DFT results

Compound; Space group; System; Method; Remark; Fermi contact term of the ¹¹⁹Sn hyperfine interaction [MHz]; Anisotropic part (A∥ − a)/2 of the ¹¹⁹Sn hyperfine interaction [MHz]
rutile SnO2; P42/mnm; In-In pair (InSn–InSn), charge +1, spin 3/2, about C1 symmetry, nucleus: Sn with 6 O at 2.00 to 2.13 Å, 2.13 Å from the atom with the most spin; PBEsol on HSE06 geometries; "a lower, rearranged state exists; a state with opposed spins is lower; the ground state is unsure; not a gapped ground state in this method; the isotropic part lacks core polarization"; 67.0; 1.67